Computed values

* tetragonal (P42/nmc) phase of Hf$_{0.5}$Zr$_{0.5}$O$_{2}$ doped with K on 6.25% of cation sites, with 4.69% of the O sites vacant for charge compensation, zero pressure, one Hf$_{15}$Zr$_{15}$K$_{2}$O$_{61}$ SQS: DFT (PBEsol) (remark: not checked against measurements; the tetragonal cell is distorted, and is tetragonal only on average) average ion-clamped dielectric constant ε$_{∞}$ 5.14
* Y,H-codoped polar orthorhombic HfO$_{2}$ (Pca2₁) with Y on 6.25% of cation sites and H on 3.12% of anion sites, zero pressure, one Hf$_{30}$Y$_{2}$O$_{62}$H$_{2}$ SQS: r2SCAN meta-GGA (remark: not checked against measurements) average ion-clamped dielectric constant ε$_{∞}$ 4.68
* m-phase Hf$_{0.75}$Zr$_{0.25}$O$_{2}$ (P21/c) with a silicon content of 6.25% of all cations, zero pressure, one Hf$_{23}$Zr$_{7}$Si$_{2}$O$_{64}$ SQS: DFT-LDA (remark: not checked against measurements) average ion-clamped dielectric constant ε$_{∞}$ 4.95
* monoclinic HfO$_{2}$, space group P21/c, with La on 6.25% and P on 6.25% of cation sites, zero pressure, one Hf$_{28}$La$_{2}$P$_{2}$O$_{64}$ SQS: r2SCAN+rVV10 (remark: not checked against measurements) average ion-clamped dielectric constant ε$_{∞}$ 4.43
* polar orthorhombic (Pca21) Hf0.5Zr0.5O2 with La on 6.25% of the cation sites and H on 3.12% of the anion sites, stress-free, one quasi-random Hf15Zr15La2O62H2 cell: HSE06 hybrid DFT (remark: not checked against measurements) average ion-clamped dielectric constant ε$_{∞}$ 4.55
* polar orthorhombic (Pca21) ZrO2 with Ho on 6.25% of the cation sites and compensating vacancies on 1.56% of the O sites, stress-free, one quasi-random Zr30Ho2O63 cell: DFT-LDA (remark: not checked against measurements) average ion-clamped dielectric constant ε$_{∞}$ 5.41
* tetragonal (P42/nmc) HfO2 with Y on 6.25% of the cation sites and W on 3.12% of the cation sites, stress-free, one quasi-random Hf29Y2WO64 cell: r2SCAN meta-GGA (remark: not checked against measurements; the tetragonal cell is distorted, and is tetragonal only on average) average ion-clamped dielectric constant ε$_{∞}$ 4.72
* monoclinic HfO$_{2}$, space group P21/c, with Al on 12.5% and W on 6.25% of cation sites, zero pressure, one Hf$_{26}$Al$_{4}$W$_{2}$O$_{64}$ SQS: HSE06 hybrid DFT (remark: not checked against measurements) average ion-clamped dielectric constant ε$_{∞}$ 4.25